Simulation summary

silicon-terminated (111) face of fluorite-structured NiSi2 with 8.0 fluorine atoms per square nanometer added at random and subsequently annealed, ensemble average of 2 samples, bulk truncated with the top layer 0.78 Å above the next (Ni) layer, lateral cell area 151 Å² | LAK + Boltzmann transport (remark: the same calculation in r2SCAN missed its lab check on pure metals) | diffuseness 1 - p of electron scattering (share of drift momentum lost, 0 if specular): 0.698 | added resistivity times thickness per surface of a thick film: 21.87 μΩ cm nm
fluorine adsorption system on bcc tungsten (110) with one adsorbed atom per cell, surface cell area 114 Å² | r2SCAN + Boltzmann transport (remark: this method missed its lab check) | diffuseness 1 - p of electron scattering (share of drift momentum lost, 0 if specular): 0.260 | added resistivity times thickness per surface of a thick film (averaged over current directions): 3.78 μΩ cm nm | added resistivity times thickness per surface of a thick film (current along [001]): 4.98 μΩ cm nm | added resistivity times thickness per surface of a thick film (current along [1-10]): 2.58 μΩ cm nm | diffuse-scattering cross-section per defect: 24.9 Å² | rise in resistivity times thickness over the clean surface's, scaled to one defect per nm²: 3.62 μΩ cm nm
Al-terminated θ-CuAl2(100) with 15.6 O atoms per nm², deposited at random and annealed, ensemble average of 2 samples, bulk truncated with the top layer 1.09 Å above the next (Al) layer, lateral cell area 115 Å² | LAK + Boltzmann transport (remark: the same calculation in r2SCAN missed its lab check on pure metals; the bare face reconstructs in this cell) | diffuseness 1 - p of electron scattering (share of drift momentum lost, 0 if specular): 0.718 | added resistivity times thickness per surface of a thick film (averaged over current directions): 10.67 μΩ cm nm | added resistivity times thickness per surface of a thick film (current along [001]): 9.78 μΩ cm nm | added resistivity times thickness per surface of a thick film (current along [010]): 11.57 μΩ cm nm
D022 Al3Ti(112) with one adsorbed H atom per cell, 110 Å² surface cell | LAK + Boltzmann transport (remark: the same calculation in r2SCAN missed its lab check on pure metals) | diffuseness 1 - p of electron scattering (share of drift momentum lost, 0 if specular): 0.785 | added resistivity times thickness per surface of a thick film (averaged over current directions): 19.84 μΩ cm nm | added resistivity times thickness per surface of a thick film (current along [11-1]): 22.63 μΩ cm nm | added resistivity times thickness per surface of a thick film (current along [1-10]): 17.02 μΩ cm nm | diffuse-scattering cross-section per defect: 10.5 Å² | rise in resistivity times thickness over the clean surface's, scaled to one defect per nm²: 2.65 μΩ cm nm
hcp Ru(11-20) dosed at random with C to 7.5 atoms/nm² and then annealed, ensemble average over 2 supercells, each 80 Å² in surface area | LAK + Boltzmann transport (remark: the same calculation in r2SCAN missed its lab check) | diffuseness 1 - p of electron scattering (share of drift momentum lost, 0 if specular): 0.824 | added resistivity times thickness per surface of a thick film (averaged over current directions): 6.33 μΩ cm nm | added resistivity times thickness per surface of a thick film (current along [0001]): 3.55 μΩ cm nm | added resistivity times thickness per surface of a thick film (current along [1-100]): 9.10 μΩ cm nm
S adatom on fcc Rh(100), one per surface cell, surface cell area 116 Å² | r2SCAN + Boltzmann transport (remark: this method missed its lab check) | diffuseness 1 - p of electron scattering (share of drift momentum lost, 0 if specular): 0.582 | added resistivity times thickness per surface of a thick film: 3.88 μΩ cm nm | diffuse-scattering cross-section per defect: 20.0 Å² | rise in resistivity times thickness over the clean surface's, scaled to one defect per nm²: 1.33 μΩ cm nm
Pmmn Cu3Al(100) with 16.3 O atoms per nm², deposited at random and annealed, mean of 2 samples, 92 Å² surface cell, with the a axis shorter than b | LAK + Boltzmann transport (remark: the same calculation in r2SCAN missed its lab check on pure metals) | diffuseness 1 - p of electron scattering (share of drift momentum lost, 0 if specular): 0.771 | added resistivity times thickness per surface of a thick film (averaged over current directions): 13.61 μΩ cm nm | added resistivity times thickness per surface of a thick film (current along [001]): 13.01 μΩ cm nm | added resistivity times thickness per surface of a thick film (current along [010]): 14.22 μΩ cm nm
aluminum-terminated CsCl-type NiAl(210) with an atomically flat, uncontaminated surface, primitive surface unit cell | r2SCAN + Boltzmann transport (remark: this method missed its lab check on pure metals) | diffuseness 1 - p of electron scattering (share of drift momentum lost, 0 if specular): 0.817 | added resistivity times thickness per surface of a thick film (averaged over current directions): 10.67 μΩ cm nm | added resistivity times thickness per surface of a thick film (current along [001]): 7.82 μΩ cm nm | added resistivity times thickness per surface of a thick film (current along [1-20]): 13.53 μΩ cm nm | diffuseness 1 - p of electron scattering (share of drift momentum lost, 0 if specular) (before relaxation): 0.819 | added resistivity times thickness per surface of a thick film (if it were fully diffuse): 13.06 μΩ cm nm
Cu3Au-type Al3Zr(111) with one adsorbed fluorine atom per surface cell, surface cell area 116 Å² | r2SCAN + Boltzmann transport (remark: this method missed its lab check on pure metals; a wider cell would probably scatter more) | diffuseness 1 - p of electron scattering (share of drift momentum lost, 0 if specular): 0.564 | added resistivity times thickness per surface of a thick film: 9.90 μΩ cm nm | diffuse-scattering cross-section per defect: 8.3 Å² | rise in resistivity times thickness over the clean surface's, scaled to one defect per nm²: 1.46 μΩ cm nm
L10 TiAl(111) with one adsorbed O atom per cell, surface cell area 111 Å² | r2SCAN + Boltzmann transport (remark: this method missed its lab check on pure metals) | diffuseness 1 - p of electron scattering (share of drift momentum lost, 0 if specular): 0.861 | added resistivity times thickness per surface of a thick film (averaged over current directions): 15.71 μΩ cm nm | added resistivity times thickness per surface of a thick film (current along [1-10]): 12.15 μΩ cm nm | added resistivity times thickness per surface of a thick film (current along [11-2]): 19.27 μΩ cm nm | diffuse-scattering cross-section per defect: 3.9 Å² | rise in resistivity times thickness over the clean surface's, scaled to one defect per nm²: 0.71 μΩ cm nm
D513 Ni2Al3(11-20) with one adsorbed C atom per cell, 135 Å² surface cell | PBEsol + Boltzmann transport (remark: the same calculation in r2SCAN missed its lab check on pure metals) | diffuseness 1 - p of electron scattering (share of drift momentum lost, 0 if specular): 0.531 | added resistivity times thickness per surface of a thick film (averaged over current directions): 14.77 μΩ cm nm | added resistivity times thickness per surface of a thick film (current along [0001]): 16.43 μΩ cm nm | added resistivity times thickness per surface of a thick film (current along [1-100]): 13.11 μΩ cm nm | diffuse-scattering cross-section per defect: 56.9 Å² | rise in resistivity times thickness over the clean surface's, scaled to one defect per nm²: 15.82 μΩ cm nm
CsCl-type RhAl(110) roughened by a half-monolayer strip of its own atoms between two straight steps, step spacing ≈ 12.6 Å, surface cell area 75 Å² | PBEsol + Boltzmann transport (remark: the same calculation in r2SCAN missed its lab check on pure metals) | diffuseness 1 - p of electron scattering (share of drift momentum lost, 0 if specular): 0.349 | added resistivity times thickness per surface of a thick film (averaged over current directions): 9.68 μΩ cm nm | added resistivity times thickness per surface of a thick film (current along [001], parallel to the steps): 11.32 μΩ cm nm | added resistivity times thickness per surface of a thick film (current along [1-10], across the steps): 7.99 μΩ cm nm